DFT results

- orthorhombic Al$_2$N$_2$O$_3$SiSr in P2$_1$2$_1$2$_1$, #19: r2SCAN max. EO coefficient r$_{ij}$ 0.58 pm/V, largest product of the cubed refractive index and the Pockels coefficient 3.46 pm/V, largest n³r divided by the dielectric constant along the field 0.37 pm/V
- orthorhombic MgO$_4$Zn$_3$ in Pmn2$_1$, #31: r2SCAN max. EO coefficient r$_{ij}$ 3.42 pm/V, largest product of the cubed refractive index and the Pockels coefficient 25.5 pm/V, largest n³r divided by the dielectric constant along the field 3.00 pm/V
- tetragonal AgCr$_2$O$_8$Sc in I$\bar{4}$m2, #119: r2SCAN max. EO coefficient r$_{ij}$ 15.7 pm/V, largest product of the cubed refractive index and the Pockels coefficient 209 pm/V, largest n³r divided by the dielectric constant along the field 10.8 pm/V
- K2Se3 in Cmc21: r²SCAN and r²SCAN+rVV10 max. EO coefficient r$_{ij}$ 40.9 pm/V, largest product of the cubed refractive index and the Pockels coefficient 722 pm/V, largest n³r divided by the dielectric constant along the field 74.3 pm/V
- orthorhombic Bi$_2$OS$_2$ in Cmc2$_1$, #36: r2SCAN max. EO coefficient r$_{ij}$ 10.2 pm/V, largest product of the cubed refractive index and the Pockels coefficient 256 pm/V, largest n³r divided by the dielectric constant along the field 8.93 pm/V
- orthorhombic B$_4$S$_7$Sr in Pmn2$_1$, #31: r2SCAN max. EO coefficient r$_{ij}$ 1.88 pm/V, largest product of the cubed refractive index and the Pockels coefficient 27.7 pm/V, largest n³r divided by the dielectric constant along the field 2.47 pm/V
- LiGa(NH2)4 in P21: r²SCAN and r²SCAN+rVV10 max. EO coefficient r$_{ij}$ 1.39 pm/V, largest product of the cubed refractive index and the Pockels coefficient 6.14 pm/V, largest n³r divided by the dielectric constant along the field 1.36 pm/V
- monoclinic NaNbS$_6$ in Cc, #9: r2SCAN max. EO coefficient r$_{ij}$ 1.77 pm/V, largest product of the cubed refractive index and the Pockels coefficient 20.1 pm/V, largest n³r divided by the dielectric constant along the field 2.53 pm/V
- Mg4P6ON12 in I-43m: r2SCAN max. EO coefficient r$_{ij}$ 1.40 pm/V, largest product of the cubed refractive index and the Pockels coefficient 9.71 pm/V, largest n³r divided by the dielectric constant along the field 1.30 pm/V, refractive index n 1.907
- Ag2Ga2TeS3 in C2: r2SCAN max. EO coefficient r$_{ij}$ 5.79 pm/V, largest product of the cubed refractive index and the Pockels coefficient 112 pm/V, largest n³r divided by the dielectric constant along the field 10.9 pm/V
- BiGaS3 in Ama2: r²SCAN and r²SCAN+rVV10 max. EO coefficient r$_{ij}$ 3.68 pm/V, largest product of the cubed refractive index and the Pockels coefficient 51.6 pm/V, largest n³r divided by the dielectric constant along the field 5.97 pm/V
- LiCl in P63mc: r2SCAN max. EO coefficient r$_{ij}$ 1.67 pm/V, largest product of the cubed refractive index and the Pockels coefficient 6.25 pm/V, largest n³r divided by the dielectric constant along the field 1.34 pm/V